{"formula": "Cu2Al3", "sg": "P-3m1", "case": "free-standing 0.56 nm diameter [2-1-10] nanowire, 7 atoms per repeat, as Al4Cu3", "xc": "RPBE on rescaled r2SCAN geometries", "Fermi-level DOS per atom [states/(eV atom)]": 0.277}